Computed values

| Compound | Space group | Method | Remark | Energy of formation [eV per atom] |
|---|---|---|---|---|
| SrPtSn2Ge | I4mm, #107 | optB88-vdW | doubtful: it includes the strain energy of another functional's geometry | -0.6 |
| MnP2 | P6/mmm | MS0 | not the ground state; doubtful: this method may have relaxed the cell to another structure than the given one | 0.5 |